compound, system, functional, remark, result
aluminum antimonide, "P substituting for Al (PAl), defect charge +1, spin magnetic moment 1 μ_B", DFT-PBEsol, "its small supercell probably lowers the symmetry; from a small supercell, whose images affect the defect strongly", on-site force constant of P along the softest direction 7.1 eV/Å²; intermediate principal value of the onsite force-constant tensor Φ_ii of the phosphorus atom 7.2 eV/Å²; P self-force constant along the stiffest principal axis 7.3 eV/Å²
amorphous In-Ga-Zn oxide (In:Ga:Zn = 1:2:1), "O atom (bonded to 2 Ga and 1 Zn; 3.32 Å from the defect) at interstitial H (charge -1; as H on metal; nearest metals Ga at 1.6 Å, Ga at 2.7 Å, Ga at 2.9 Å, Zn at 3.2 Å and Zn at 3.4 Å)", DFT (r2SCAN), "not checked against measurements; a learned potential made the glass; usually not the lowest form at this charge; without the cell's charged background, about 0.2 eV higher per unit of positive charge; with the core hole its sign may differ", "O 1s binding energy shift without final-state effects, relative to the O average in the defect-free film 0.33 eV; O 1s BE shift (initial state only, same atom, defective minus pristine) 0.01 eV"
H abstraction from NH3* to give NH2* and H* on Ru(10-15) bearing 1.8 PhEt per nm², "1.69 nm² cell, PhEt: ethylbenzene", optB88-vdW//rev-vdW-DF2, the same calculation in rev-vdW-DF2 missed its lab check on clean surfaces' barriers, "energy barrier for the surface reaction from the adsorbed initial state 1.07 eV; reverse barrier height, E_b,rev, from products at infinite separation on the surface 1.82 eV"
"RhCl(PF3)2* on B-precovered Rh(211), 11.2 B nm⁻²", A = 1.78 nm², r²SCAN+rVV10//rev-vdW-DF2, the same calculation in rev-vdW-DF2 missed its lab check on clean surfaces; the surface itself rearranges; a bond is so stretched that an adsorbate may be little more than its pieces; it may split as it lands; an adsorbed state may be short-lived; the clean surface was searched harder than the layer; the slab's lower magnetic state isn't used, adsorption energy relative to that on the clean surface (positive = destabilized) 0.22 eV
Li substituting for Ta in amorphous Ta50C25N25, averaged over sites, DFT (r2SCAN), a learned potential made the glass, Bader partial charge of lithium 0.86 e; QTAIM atomic volume of Li 3.0 Å^3; m_Li 0 μ_B; shortest interatomic distance from Li 2.01 angstrom
α-cristobalite SiO2(101) with 4.9 single silanols per nm², "reaction O-WF5* + MeNH2 → O-WF4(NHMe)* + HF (co-reactant's ligand exchange; following O-H* + WF6 → O-WF5* + HF; the grafted W is bonded to one O of the surface), 1.63 nm² cell", r²SCAN+rVV10, not checked against measurements, "adsorption energy prior to reaction (negative values indicate binding) -1.10 eV; final-state energy with the by-product desorbed, referenced to the isolated reactants 0.01 eV; E(adsorbed products before desorption) − E(separated reactants) -0.51 eV; ΔE for desorption of the volatile product 0.52 eV"
Ti_W in free-standing monolayer 2H-WSe2 under 2% biaxial tensile strain, -, hybrid DFT (HSE06), "the spin is unsure; such sites, shapes and spins missed their lab check", net spin polarization N_↑ − N_↓ in the +1 charge state 3 μ_B; net spin polarization N_↑ − N_↓ in the 0 charge state 2 μ_B
non-crystalline In-Ga oxide of metal composition In:Ga = 1:5, "Ga atom (bonded to 4 O; 3.84 Å from the defect) at an O vacancy (charge 0; the missing O was bonded to 3 Ga; nearest metals Ga at 1.5 Å, Ga at 1.5 Å, Ga at 3.4 Å, Ga at 3.7 Å and Ga at 3.7 Å)", DFT (r2SCAN), such values missed their lab check; a learned potential made the glass; includes a lasting rearrangement of the glass, ⁷¹Ga QCC (C_Q) 21.0 MHz; η_Q 0.29